Crystal & Symmetry & System & Functional & Remark & Result \\
\hline
PdAuNiCr & Pmmm & - & BEEF-vdW & - & density of states within about 0.4 eV of the Fermi level 1.142 states/eV per atom; spin polarisation near the Fermi level 70.57 %; largest spin moment on one atom 3.352 μB; energy of mixing from CrAu2Pd and CrNi2Pd in the P4/mmm structure 44.01 meV/atom \\
stannite silver zinc tin sulfide & - & +0.5% biaxial strain in the (001) plane & r²SCAN+rVV10 & - & energy relative to the unstrained cell 0.204 meV/atom; mean in-plane stress, positive in tension 0.291 GPa \\
Zn$_7$S$_2$Te$_5$ & R3m & - & GGA-PBEsol & - & computed smallest direct gap 0.351 eV \\
indium vanadate (InVO$_4$) & Cmcm & +0.8% uniaxial strain along [100] & r²SCAN+SOC & - & computed smallest direct gap 3.579 eV \\
Ag2HgBr2I2 & P1 & - & r²SCAN & - & computed smallest direct gap 1.579 eV \\
Bi$_2$Sr$_2$Se$_7$ & Imma & - & r²SCAN+D3(BJ) & - & density of states within about 0.4 eV of the Fermi level 0.283 states/eV per atom \\
ordered TiGe$_{0.5}$Si$_{1.5}$ & C2 & - & GGA-PBEsol & - & volume 14.2 Å³/atom \\
PbGeSn2S3Se & Pm & - & GGA-PBEsol & - & density 5.920 g/cm³; mean distance to the nearest neighbour 2.705 Å; lattice constant a 7.091 Å; lattice constant b 4.029 Å; lattice constant c 7.161 Å; β of the conventional cell 108.3 ° \\
AgPt$_2$B & P$\bar{3}$m1 & - & GGA-PBEsol & without LO-TO splitting & highest zone-center phonon 517 cm-1 \\
Al$_3$GaAsSb$_3$ & P3m1 & +2.4% uniaxial strain along [0001] & PET-OMAD-S (machine-learned potential) & - & energy relative to the unstrained cell 4.992 meV/atom; uniaxial stress, positive in tension 2.405 GPa \\
Ga$_5$AgTe$_8$ & P$\bar{4}$2m & - & GGA-PBEsol & doubtful: the gap is so narrow that the bands may be inverted & electron effective mass 0.08 m_e \\
PbSrF$_4$ & R$\bar{3}$m & - & PET-MAD-S 1.6 (machine-learned potential) & - & volume 16.8 Å³/atom \\